Simulation summary

1. GaScAl2N4 (Pm): PBE (remark: doubtful: the cell and its end members may not have kept one structure) ΔH_mix relative to GaAl3N4 (Pm) and GaSc3N4 (Pm) 58.30 meV per atom